With PET-OMat-S (machine-learned potential), we obtain for YMnC2 [P63/mmc] a Voigt–Reuss–Hill shear modulus of 104.2 GPa, a Young's modulus E in the Hill approximation of 244.6 GPa, an elastic stiffness c11 of 209.0 GPa, an elastic stiffness c12 of 31.89 GPa, an elastic stiffness c13 of 91.54 GPa and an elastic stiffness c33 of 341.8 GPa. Calculations on Ti5IrGa2 [I4/mmm] with MACE-MPA-0 (machine-learned potential) yield a Voigt–Reuss–Hill shear modulus of 42.67 GPa, a Young's modulus E in the Hill approximation of 115.4 GPa, an elastic stiffness c11 of 202.1 GPa, an elastic stiffness c12 of 92.79 GPa, an elastic stiffness c13 of 109.7 GPa and an elastic stiffness c33 of 147.9 GPa.